cubic Nd3Sb5O12 (space group I-43m) by r²SCAN → average electron effective mass 4.30 m_0